Calculated properties

Within r2SCAN+rVV10, β-tellurium monoiodide is found to have an energy above hull (E_hull) of 0.0 meV atom⁻¹, a cohesive energy per atom of 2.07 eV atom⁻¹, a mass per unit volume of 5.46 g cm⁻³ and a formation energy with SOC of -0.085 eV atom⁻¹. As measured, it has a density of 5.57 g/cm³ (β, single crystal, observed density, direct density measurement). As measured, TeI (α, P-1) has a formation enthalpy of -7.95 kJ/mol (298.15 K, vapour pressure).